## TiRuIrAl (space group P4mm), +3.6% biaxial strain in the (110) plane, other dimensions held
MACE-MPA-0 (machine-learned potential) results
strain energy: 57.26 meV atom⁻¹
⟨σ∥⟩ (tension positive): 16.00 GPa

## Ge3Si7 (space group #44), +1.6% biaxial strain parallel to (001)
PET-MAD-S 1.6 (machine-learned potential) results
strain energy: 4.541 meV atom⁻¹
⟨σ∥⟩ (tension positive): 2.136 GPa

## MgZnSi2O6 (space group #8), +1% biaxial strain parallel to (100)
DFT (LDA) results
strain energy: 2.113 meV atom⁻¹
⟨σ∥⟩ (tension positive): 3.408 GPa

## monoclinic HfO2 (space group P21/c), +1.5% uniaxial strain along [100]
SevenNet-l3i5 (machine-learned potential) results
strain energy: 1.853 meV atom⁻¹
uniaxial normal stress (compression negative): 3.447 GPa

## TaNbO5 (tantalum niobium oxide) (space group #10), +1.5% (001) biaxial strain, out-of-plane dimension fixed
DFT-PBEsol results
strain energy: 9.599 meV atom⁻¹
⟨σ∥⟩ (tension positive): 7.673 GPa

## Ru-Rh-Co-Al compound Ru3RhCo2Al6 (space group #65), +1.6% (001) biaxial strain, out-of-plane dimension fixed
PET-OMat-S (machine-learned potential) results
strain energy: 8.685 meV atom⁻¹
⟨σ∥⟩ (tension positive): 6.477 GPa

## WTeMo2O12 (space group #75), -0.75% biaxial strain parallel to (100)
DFT-r2SCAN results
strain energy: 1.486 meV atom⁻¹
⟨σ∥⟩ (tension positive): -2.440 GPa

## Cs4LiAgV2O8 (space group Cm), +1.5% uniaxial strain along [100]
MACE-MPA-0 (machine-learned potential) results
strain energy: 0.194 meV atom⁻¹
uniaxial normal stress (compression negative): 0.199 GPa

## SnW2MoS8 (tin tungsten molybdenum sulfide) (space group #156), [11-20] axis strained uniaxially by -2%
GFN1-xTB (tight binding) results
remark: doubtful: it relaxed to a cell whose proportions differ from the given one's by over 8%
strain energy: 4.019 meV atom⁻¹
uniaxial normal stress (compression negative): -3.871 GPa

## Si5C3 (space group #8), +0.75% shear deformation between [001] and [010]
MEAM (force field) results
strain energy: 0.202 meV atom⁻¹
stress in shear: 0.683 GPa

## BaSrTi2O6 (space group Cm), +3% biaxial strain in the (001) plane, other dimensions held
MACE-MPA-0 (machine-learned potential) results
strain energy: 15.02 meV atom⁻¹
⟨σ∥⟩ (tension positive): 5.426 GPa

## alpha-LiFeO2-type LiInO2, +3.6% biaxial strain parallel to (100)
PET-OMat-S (machine-learned potential) results
strain energy: 10.84 meV atom⁻¹
⟨σ∥⟩ (tension positive): 4.112 GPa

## AlIn3O6 (space group R3), -2% biaxial strain in the (10-10) plane
DFT-PBE results
strain energy: 8.407 meV atom⁻¹
⟨σ∥⟩ (tension positive): -5.466 GPa

## gamma-CuTi-type ZrAg, -0.5% biaxial strain parallel to (100)
EAM (force field) results
strain energy: 0.094 meV atom⁻¹
⟨σ∥⟩ (tension positive): -0.148 GPa

## Tl2Ga2Se3Te (space group P3m1), +2.4% uniaxial strain along [11-20]
PBE+D3(BJ) results
strain energy: 2.211 meV atom⁻¹
uniaxial normal stress (compression negative): 1.087 GPa

## h-MgO (space group P63/mmc), +1.5% uniaxial strain along [0001]
MACE-MPA-0 (machine-learned potential) results
strain energy: 1.555 meV atom⁻¹
uniaxial normal stress (compression negative): 2.887 GPa

## Pt-Sn compound PtSn4 (space group #68), -1.2% biaxial strain parallel to (001)
PET-MAD-S 1.6 (machine-learned potential) results
strain energy: 2.409 meV atom⁻¹
⟨σ∥⟩ (tension positive): -1.377 GPa

## GaAl3N4 (gallium aluminum nitride) (space group #215), +2% biaxial strain parallel to (001)
PET-OMAD-S (machine-learned potential) results
strain energy: 6.904 meV atom⁻¹
⟨σ∥⟩ (tension positive): 4.988 GPa

## CdZn3Se2Te2 (space group #6), +2.4% biaxial strain parallel to (001)
Stillinger-Weber (force field) results
strain energy: 10.35 meV atom⁻¹
⟨σ∥⟩ (tension positive): 2.507 GPa

## InAlNSb (space group R3m), +1% biaxial strain in the (0001) plane
MACE-MPA-0 (machine-learned potential) results
strain energy: 1.086 meV atom⁻¹
⟨σ∥⟩ (tension positive): 0.778 GPa

## Mo4S5SeTe2 (space group #156), -4.5% biaxial strain parallel to (0001)
rev-vdW-DF2 results
strain energy: 64.76 meV atom⁻¹
⟨σ∥⟩ (tension positive): -12.27 GPa

## Hf3ZrN4 (space group C2/m), +3% uniaxial strain along [010], other dimensions held
PET-OMat-S (machine-learned potential) results
strain energy: 13.12 meV atom⁻¹
uniaxial normal stress (compression negative): 11.48 GPa

## Ag-Cu-Al compound AgCu2Al3 (space group #42), +1.6% (001) biaxial strain, out-of-plane dimension fixed
EAM (force field) results
strain energy: 4.995 meV atom⁻¹
⟨σ∥⟩ (tension positive): 3.012 GPa

## In4TeSeS2 (space group #156), -1.5% biaxial strain parallel to (0001)
MACE-MPA-0+D3(BJ) (machine-learned potential) results
strain energy: 3.383 meV atom⁻¹
⟨σ∥⟩ (tension positive): -1.251 GPa